ordered In$_{0.5}$Al$_{0.5}$P (R3m, #160), (11$\bar{2}$0) biaxial strain, ε = +3% / r2SCAN meta-GGA / strain normal to the (11-20) plane: -1.715 %
Sc$_{2}$S$_{3}$ (R$\bar{3}$c, #167), (11$\bar{2}$0) biaxial strain, ε = +0.8% / r2SCAN meta-GGA / strain normal to the (11-20) plane: -0.771 %
GaAl2As3 (P3m1), +1.6% biaxial strain in the (11-20) plane / DFT (PBEsol) / strain normal to the (11-20) plane: -0.923 %
ordered Ba$_{0.5}$Ca$_{0.5}$AgAs (P$\bar{3}$m1, #164), (11$\bar{2}$0) biaxial strain, ε = -2% / r2SCAN meta-GGA / strain normal to the (11-20) plane: 1.169 %
ZnSr$_{2}$BaSi$_{2}$O$_{8}$ (P$\bar{3}$m1, #164), (11$\bar{2}$0) biaxial strain, ε = -1.5% / r2SCAN meta-GGA / strain normal to the (11-20) plane: 1.187 %
Al$_{6}$GaP$_{4}$As$_{3}$ (R3m, #160), (11$\bar{2}$0) biaxial strain, ε = -2% / DFT (PBEsol) / strain normal to the (11-20) plane: 1.383 %
Al$_{5}$InAsSb$_{5}$ (P3m1, #156), (11$\bar{2}$0) biaxial strain, ε = +3% / HSE06 hybrid DFT / strain normal to the (11-20) plane: -1.580 %
corundum-type In2O3 (R-3c), -0.75% biaxial strain in the (11-20) plane / r2SCAN meta-GGA / strain normal to the (11-20) plane: 0.692 %
Ti6O (P-31m), +1% biaxial strain in the (11-20) plane / r2SCAN meta-GGA / strain normal to the (11-20) plane: -0.857 %
hexagonal Mn3Ge (P63/mmc), +1.2% biaxial strain in the (11-20) plane / r2SCAN meta-GGA / strain normal to the (11-20) plane: -0.336 %
Sn$_{2}$Ir$_{2}$Mg (P$\bar{3}$m1, #164), (11$\bar{2}$0) biaxial strain, ε = -0.75% / r2SCAN meta-GGA / strain normal to the (11-20) plane: 0.736 %
MgMoN2 (P63/mmc), +0.8% biaxial strain in the (11-20) plane / r2SCAN meta-GGA / strain normal to the (11-20) plane: -0.350 %
rhombohedral perovskite AlBiO$_{3}$, (11$\bar{2}$0) biaxial strain, ε = +2.4% / r2SCAN meta-GGA / strain normal to the (11-20) plane: -0.965 %
ordered Mg$_{0.5}$Hg$_{0.5}$Se$_{0.75}$Te$_{0.25}$ (R3m, #160), (11$\bar{2}$0) biaxial strain, ε = +2% / r2SCAN meta-GGA / strain normal to the (11-20) plane: -1.806 %
rhombohedral TiBaO$_{3}$, (11$\bar{2}$0) biaxial strain, ε = -1.6% / r2SCAN meta-GGA / strain normal to the (11-20) plane: 0.720 %
InGa5P3Sb3 (P3m1), -1% biaxial strain in the (11-20) plane / r2SCAN meta-GGA / strain normal to the (11-20) plane: 0.610 %